Calculated properties

| formula | symmetry | method | remark | ratio of bulk modulus to shear modulus | longitudinal wave speed c_L [km/s] | S-wave velocity V_S [km/s] | mean sound speed [km/s] | Debye temperature [K] | κ_L,min [W/(m·K)] |
|---|---|---|---|---|---|---|---|---|---|
| trigonal SrBi2O6 | P-31m | DFT-r2SCAN | - | 2.19 | 4.38 | 2.33 | 2.61 | 308 | 0.79 |
| tetragonal Sc2Mg2Ti | I4/mmm | DFT-r2SCAN | metallic, and in good metals electrons carry most of the heat | 1.64 | 5.91 | 3.43 | 3.81 | 402 | 0.90 |
| tetragonal CaPtAl5 | P4/mmm | DFT-r2SCAN | metallic, and in good metals electrons carry most of the heat | 1.39 | 6.04 | 3.66 | 4.04 | 457 | 1.1 |
| LiYW2O8 | P2/c | DFT-r2SCAN | - | 2.43 | 4.60 | 2.37 | 2.66 | 344 | 0.98 |
| triclinic Ca3Mn2Ir2O12 | P1 | r²SCAN+U | metallic, and in good metals electrons carry most of the heat | 1.85 | 6.19 | 3.47 | 3.86 | 513 | 1.5 |
| orthorhombic MgVO(AsO4) | P2_12_12_1 | DFT-r2SCAN | - | 1.80 | 5.43 | 3.07 | 3.41 | 436 | 1.2 |
| monoclinic Mg2HgTe3 | Cc | r²SCAN+rVV10 | - | 3.05 | 3.32 | 1.59 | 1.79 | 164 | 0.35 |
| monoclinic YVW2O8 | P2/c | r²SCAN+U | - | 2.70 | 5.98 | 2.98 | 3.34 | 436 | 1.3 |